Computed values

Crystal	Space group	Method	Result
Ba-Au-Sn compound Ba3Au2Sn7	Cmmm	DFT-r2SCAN	mean Bader charge on barium atoms 1.23 e; mean Bader charge on gold atoms -1.06 e; mean Bader charge on tin atoms -0.22 e
NbCo10B3 (niobium cobalt boride)	Fm-3m	DFT-r2SCAN	electron occupation of the 4d subshell per niobium atom 4.3; barycentre of the filled part of the Nb 4d band referenced to the Fermi energy -3.19 eV; electron occupation of the 3d subshell per cobalt atom 7.8; barycentre of the filled part of the Co 3d band referenced to the Fermi energy -2.45 eV; electron occupation of the 2p subshell per boron atom 2.9; barycentre of the filled part of the B 2p band referenced to the Fermi energy -4.51 eV